Computed values

1. B19 WIr (Pmma), (011) top surface, current in that plane and perpendicular to [100], single crystal with fully diffuse surfaces: r2SCAN + a Boltzmann size-effect model (remark: not checked against measurements; its bulk resistivity comes from a calculation that missed its lab check) 295 K resistivity of a square nanowire, 5 nm × 5 nm cross-section 28.2 μΩ cm, 295 K resistivity of a square nanowire, 10 nm × 10 nm cross-section 19.8 μΩ cm, 295 K resistivity of a square nanowire, 20 nm × 20 nm cross-section 15.6 μΩ cm
2. CrB-type AlHf (Cmcm), monocrystalline with (110) top facet, current flow along [001], zero surface specularity: r2SCAN + a Boltzmann size-effect model (remark: not checked against measurements; its bulk resistivity comes from a calculation that missed its lab check) 295 K resistivity of a square nanowire, 5 nm × 5 nm cross-section 63.3 μΩ cm, 295 K resistivity of a square nanowire, 10 nm × 10 nm cross-section 50.5 μΩ cm, 295 K resistivity of a square nanowire, 20 nm × 20 nm cross-section 43.5 μΩ cm
3. InMg (P4/mmm), grain-boundary-free, perfectly rough surfaces (p = 0), orientationally averaged: RPBE + a Boltzmann size-effect model (remark: not checked against measurements; its bulk resistivity comes from a calculation that missed its lab check) 295 K resistivity of a square nanowire, 5 nm × 5 nm cross-section 22.5 μΩ cm, 295 K resistivity of a square nanowire, 10 nm × 10 nm cross-section 14.3 μΩ cm, 295 K resistivity of a square nanowire, 20 nm × 20 nm cross-section 10.1 μΩ cm, 295 K resistivity of a square nanowire, 50 nm × 50 nm cross-section 7.60 μΩ cm
4. Ca2MgPt2 (Immm), monocrystalline with (011) top facet, current flow along [100], zero surface specularity: r2SCAN + a Boltzmann size-effect model (remark: not checked against measurements; its bulk resistivity comes from a calculation that missed its lab check) 295 K resistivity of a square nanowire, 5 nm × 5 nm cross-section 29.2 μΩ cm, 295 K resistivity of a square nanowire, 10 nm × 10 nm cross-section 18.6 μΩ cm, 295 K resistivity of a square nanowire, 20 nm × 20 nm cross-section 13.2 μΩ cm
5. Al4Ca (I4/mmm), averaged over orientations, single crystal with fully diffuse surfaces: RPBE + a Boltzmann size-effect model (remark: not checked against measurements; its bulk resistivity comes from a calculation that missed its lab check) 295 K resistivity of a square nanowire, 5 nm × 5 nm cross-section 80.2 μΩ cm, 295 K resistivity of a square nanowire, 10 nm × 10 nm cross-section 55.6 μΩ cm, 295 K resistivity of a square nanowire, 20 nm × 20 nm cross-section 43.1 μΩ cm, 295 K resistivity of a square nanowire, 50 nm × 50 nm cross-section 35.9 μΩ cm
6. Heusler AlHfNi2, grain-boundary-free, perfectly rough surfaces (p = 0), orientationally averaged: r2SCAN + a Boltzmann size-effect model (remark: not checked against measurements; its bulk resistivity comes from a calculation that missed its lab check) 295 K resistivity of a square nanowire, 5 nm × 5 nm cross-section 58.8 μΩ cm, 295 K resistivity of a square nanowire, 10 nm × 10 nm cross-section 48.2 μΩ cm, 295 K resistivity of a square nanowire, 20 nm × 20 nm cross-section 43.1 μΩ cm, 295 K resistivity of a square nanowire, 50 nm × 50 nm cross-section 40.3 μΩ cm
7. In3Ni2 (P-3m1), monocrystalline with (10-11) top facet, current flow in the plane of that facet and normal to [-12-10], zero surface specularity: r2SCAN + a Boltzmann size-effect model (remark: not checked against measurements; its bulk resistivity comes from a calculation that missed its lab check) 295 K resistivity of a square nanowire, 5 nm × 5 nm cross-section 48.8 μΩ cm, 295 K resistivity of a square nanowire, 10 nm × 10 nm cross-section 28.4 μΩ cm, 295 K resistivity of a square nanowire, 20 nm × 20 nm cross-section 18.1 μΩ cm
8. PtIn2 (Fm-3m), (110) top surface, current along [1-10], single crystal with fully diffuse surfaces: r2SCAN + a Boltzmann size-effect model (remark: not checked against measurements; its bulk resistivity comes from a calculation that missed its lab check) 295 K resistivity of a square nanowire, 5 nm × 5 nm cross-section 26.0 μΩ cm, 295 K resistivity of a square nanowire, 10 nm × 10 nm cross-section 15.6 μΩ cm, 295 K resistivity of a square nanowire, 20 nm × 20 nm cross-section 10.4 μΩ cm
9. RuSb (Pnma), averaged over orientations, single crystal with fully diffuse surfaces: r2SCAN + a Boltzmann size-effect model (remark: not checked against measurements; its bulk resistivity comes from a calculation that missed its lab check) 295 K resistivity of a square nanowire, 5 nm × 5 nm cross-section 94.7 μΩ cm, 295 K resistivity of a square nanowire, 10 nm × 10 nm cross-section 80.7 μΩ cm, 295 K resistivity of a square nanowire, 20 nm × 20 nm cross-section 74.0 μΩ cm, 295 K resistivity of a square nanowire, 50 nm × 50 nm cross-section 70.2 μΩ cm
10. Au, monocrystalline with (110) top facet, current flow along [1-10], zero surface specularity: r2SCAN + a Boltzmann size-effect model (remark: not checked against measurements) 295 K resistivity of a square nanowire, 5 nm × 5 nm cross-section 14.9 μΩ cm, 295 K resistivity of a square nanowire, 10 nm × 10 nm cross-section 9.33 μΩ cm, 295 K resistivity of a square nanowire, 20 nm × 20 nm cross-section 6.29 μΩ cm
11. δ-AuSn (P63/mmc), (11-20) top surface, current in that plane and perpendicular to [0001], single crystal with fully diffuse surfaces: r2SCAN + a Boltzmann size-effect model (remark: not checked against measurements; its bulk resistivity comes from a calculation that missed its lab check) 295 K resistivity of a square nanowire, 5 nm × 5 nm cross-section 33.7 μΩ cm, 295 K resistivity of a square nanowire, 10 nm × 10 nm cross-section 22.1 μΩ cm, 295 K resistivity of a square nanowire, 20 nm × 20 nm cross-section 16.3 μΩ cm
12. hcp Mg (P63/mmc), (0001) top surface, current in that plane and perpendicular to [11-20], single crystal with fully diffuse surfaces: r2SCAN + a Boltzmann size-effect model (remark: not checked against measurements) 295 K resistivity of a square nanowire, 5 nm × 5 nm cross-section 25.4 μΩ cm, 295 K resistivity of a square nanowire, 10 nm × 10 nm cross-section 14.9 μΩ cm, 295 K resistivity of a square nanowire, 20 nm × 20 nm cross-section 9.48 μΩ cm
13. L12 Ir3Ta, monocrystalline with (001) top facet, current flow in the plane of that facet and normal to [100], zero surface specularity: r2SCAN + a Boltzmann size-effect model (remark: not checked against measurements; its bulk resistivity comes from a calculation that missed its lab check) 295 K resistivity of a square nanowire, 5 nm × 5 nm cross-section 33.8 μΩ cm, 295 K resistivity of a square nanowire, 10 nm × 10 nm cross-section 21.3 μΩ cm, 295 K resistivity of a square nanowire, 20 nm × 20 nm cross-section 14.6 μΩ cm
14. CrB-type AlZr (Cmcm), monocrystalline with (100) top facet, current flow in the plane of that facet and normal to [001], zero surface specularity: r2SCAN + a Boltzmann size-effect model (remark: not checked against measurements; its bulk resistivity comes from a calculation that missed its lab check) 295 K resistivity of a square nanowire, 5 nm × 5 nm cross-section 100 μΩ cm, 295 K resistivity of a square nanowire, 10 nm × 10 nm cross-section 73.7 μΩ cm, 295 K resistivity of a square nanowire, 20 nm × 20 nm cross-section 61.0 μΩ cm
15. Al2Mg (I4_1/amd), monocrystalline with (101) top facet, current flow in the plane of that facet and normal to [010], zero surface specularity: r2SCAN + a Boltzmann size-effect model (remark: not checked against measurements; its bulk resistivity comes from a calculation that missed its lab check) 295 K resistivity of a square nanowire, 5 nm × 5 nm cross-section 24.7 μΩ cm, 295 K resistivity of a square nanowire, 10 nm × 10 nm cross-section 15.4 μΩ cm, 295 K resistivity of a square nanowire, 20 nm × 20 nm cross-section 10.7 μΩ cm
16. MgPPd5 (P4/mmm), grain-boundary-free, perfectly rough surfaces (p = 0), orientationally averaged: PBEsol + a Boltzmann size-effect model (remark: not checked against measurements; its bulk resistivity comes from a calculation that missed its lab check) 295 K resistivity of a square nanowire, 5 nm × 5 nm cross-section 52.1 μΩ cm, 295 K resistivity of a square nanowire, 10 nm × 10 nm cross-section 32.2 μΩ cm, 295 K resistivity of a square nanowire, 20 nm × 20 nm cross-section 21.9 μΩ cm, 295 K resistivity of a square nanowire, 50 nm × 50 nm cross-section 15.8 μΩ cm